DFT results

With r2SCAN+U+rVV10, we obtain for PbMoSbO4 (space group P4_2/m) a mean atomic volume of 16.6 Å³ per atom. With r2SCAN, we obtain for NbGe2 (niobium digermanide) (space group Cccm) an incompressibility of 151 GPa. Calculations on DyCo2Ga (space group Pmma) with a learned potential, on a structure that the potential relaxed and DFT didn't yield a V_MLIP (MLIP-relaxed geometry, not DFT-relaxed) of 16.02 Å³ per atom, an E_f (MLIP energy and geometry, not DFT-relaxed) of -0.402 eV/atom and a MLIP energy above competing phases (MLIP-relaxed structure, no DFT relaxation) of 21 meV per atom. With PBEsol, we obtain for Hf3ZrC4 (space group Pm-3m) a total magnetic moment per atom of 0.00 μ_B/atom. Calculations on CdZnGaAsS2 (space group P3m1) with r2SCAN yield a ΔE_f of -0.70 eV/atom. Calculations on TlIn2AlS4 (space group C2/c) with r2SCAN yield a ΔE_f of -0.82 eV/atom. With RPBE, we obtain for Ag3CrF6(01-12) surface (space group R-3c) (remark: relaxed again to a c axis 13% longer than its try's) a hydrogen adsorption energy calculated with the RPBE functional of 0.37 eV. Calculations on Li2SrBiI (space group R-3m) with HSE06+D3 yield a total magnetic moment per atom of 0.00 μ_B/atom. Calculations on the (041) surface of Pt5Si3 (space group Pbam) with r2SCAN yield an E_vac − E_F of 5.11 eV. With rev-vdW-DF2, we obtain for As2Te2S (space group R-3m) a vacuum level offset ΔE_vac between the two sides of an isolated layer of 0.00 eV. Calculations on the (100) surface of GeSb7 (space group Pm) with r2SCAN yield a surface energy of 0.31 J m⁻². With HSE06, we obtain for BaPb7Zr7TcO24 (space group R3) a calculated E_g of 3.22 eV. Calculations on Bi3Ge3O11 (space group Pn-3) with r2SCAN (remark: the magnetic order is undecided) yield a total magnetic moment per atom of 0.03 μ_B/atom. With r2SCAN, we obtain for NaSr4SiS4(201) surface (space group P-42m) a surface energy of 0.42 J m⁻². With fully quasi-harmonic phonons in HSE06 (with r2SCAN's k-mesh correction), we obtain for MgBeAl2Si2N6 (space group P1) an average linear thermal expansion coefficient at 300 K (HSE06, full QHA) of 3.9 ppm/K. Calculations on Zr5Ge3O16(100) surface (space group C2) with r2SCAN yield a surface energy of 1.49 J m⁻². Calculations on a neutral O vacancy in Al2HfO5 (space group Cmcm) with HSE06 yield a net moment change per monovacancy (ΔM_vac) of 0.00 μB. Calculations on Cu3VO4 (copper(I) vanadate) (space group R3c) with r2SCAN+U yield a mean atomic volume of 12.5 Å³ per atom. With r2SCAN, we obtain for TiVCo2SnBi(001) surface (space group P-4m2) (non-spin-polarized) (remark: may be polar) a surface energy of 1.90 J m⁻². With r2SCAN+rVV10, we obtain for simple hexagonal tin(0001) surface an E_vac − E_F of 4.25 eV. In experiments on Sn (phase not stated), the work function is 4.4 eV (value at 0 K). With HSE06, we obtain for Ca3SiO (space group R-3m) a ΔE_f of -1.47 eV/atom. With r2SCAN, we obtain for TiNbIr2B5 (space group P-3m1) a total magnetic moment per atom of 0.00 μ_B/atom. With HSE06, we obtain for Ag3SbSe2S2 (space group C2) a calculated E_g of 1.08 eV. With r2SCAN, we obtain for AuAl (space group C2/m) a mean atomic volume of 17.8 Å³ per atom. Calculations on the (210) surface of HfRe (space group Pm-3m) with r2SCAN yield a surface energy of 2.89 J m⁻². Calculations on Co4Ni5Al (space group Cmmm) with r2SCAN yield an incompressibility of 210 GPa. Calculations on Cd16Be3PdS20(111) surface (space group I-4) with r2SCAN (remark: may be polar) yield a surface energy of 0.58 J m⁻². Calculations on Co2Ni9(010) surface (space group Cmcm) with r2SCAN (remark: on (010), next to Co) yield an energy barrier for dissociating gaseous H2O on the surface (r²SCAN) of 0.33 eV, an energy barrier for H2O dissociation from the molecularly adsorbed state (r²SCAN) of 0.81 eV, a r2SCAN transition-state energy for H2O dissociation of 0.33 eV and a r2SCAN energy of H2O fragments coadsorbed on neighboring sites of -0.73 eV. With r2SCAN+rVV10, we obtain for Hf3GaGe4Te (space group I-4m2) a total magnetic moment per atom of 0.00 μ_B/atom. With r2SCANh, we obtain for Mn11ScGe11O33(BO3) (space group P1) (remark: the magnetic order is undecided) a total magnetic moment per atom of 0.08 μ_B/atom. With r2SCAN, we obtain for Be2Al3PN6 (space group P31m) a density of 3.20 g/cm^3, a signed distance to the hull of all other phases (positive above) of 72 meV per atom and a cohesive energy of 5.54 eV/atom. Calculations on the H interstitial in La3CrRu9Rh2As36 (space group P-3) with r2SCAN yield a binding energy E_b of one inserted H atom of -0.50 eV, a volume occupied by a single inserted H atom of 1.3 Å³ and a change in total cell magnetisation on addition of one hydrogen atom of -0.91 μB.